First-principles data

amorphous InGaZnO4 (cooled at 3 K/ps), O atom (bonded to 1 In, 2 Ga and 1 Zn; to 1 In and 2 Ga without the defect; 2.45 Å from the defect) at interstitial H (charge -1; as H on metal; nearest metals In at 1.8 Å, Ga at 2.1 Å, Ga at 2.6 Å, Ga at 2.8 Å and Ga at 2.8 Å) by DFT-r2SCAN (remark: not checked against measurements; a learned potential made the glass; usually not the lowest form at this charge; includes a lasting rearrangement of the glass; without the cell's charged background, about 0.2 eV higher per unit of positive charge; with the core hole its sign may differ) → initial-state oxygen 1s core-electron binding energy minus its mean value in the film without defects -0.16 eV, O 1s binding energy shift without final-state effects, relative to the same atom in the absence of the defect -0.22 eV